We ran hybrid DFT (HSE06) on Pd on Pt's site in MgPdPt2O6 [Cmmm] (remark: further charges may be stable) and found that its (0/-) CTL above the VBM is 1.28 eV and its (0/-) CTL below the CBM is 0.89 eV. We ran DD-RSH-CAM on the N vacancy in baddeleyite-type NbON [P2_1/c, #14] and found that its (3+/+) CTL above the VBM is 1.54 eV and its (3+/+) CTL below the CBM is 1.29 eV. We ran DD-RSH-CAM on interstitial Ge in Ca2Ge [Fm-3m] (remark: further charges may be stable) and found that its (2+/+) CTL above the VBM is 0.67 eV and its (2+/+) CTL below the CBM is 0.43 eV. We ran DD-RSH-CAM on S replacing N in Hf3O3N2 [Cm, #8] (2a (0.62, 0, 0.69)) and found that its (+/2-) CTL above the VBM is 4.57 eV, its (+/2-) CTL below the CBM is 0.66 eV, its (2-/3-) CTL above the VBM is 5.03 eV and its (2-/3-) CTL below the CBM is 0.20 eV.